Simulation summary

solid Rh(acac)(C2H4)2, molecular crystal, space group Pnma, 4 formula units per primitive cell
functional: rev-vdW-DF2
mean Rh-O bond length: 2.043 Å
mean Rh-C bond length: 2.119 Å
shortest intermolecular C-H contact: 2.74 Å
shortest intermolecular O-H contact: 2.50 Å
shortest intermolecular C-C contact: 3.67 Å
shortest intermolecular Rh-C contact: 3.72 Å